Mg3Zn2Se2Te3 (R3m, No. 160), +1% biaxial strain in the (10-10) plane | BLYP | calculated smallest direct gap: 0.699 eV
BaPdHgIn (R3m, No. 160) | HSE06 | lowest optical phonon at the zone centre (negative if imaginary): 46.89 cm⁻¹